| formula | theory | remark | energy required to form an Ir vacancy [eV] | self-interstitial formation energy in Ir [eV] |
|---|---|---|---|---|
| Ir lattice self-diffusion | RPBE+D4 | the same calculation in r2SCAN missed its lab check | 2.53 | 10.36 |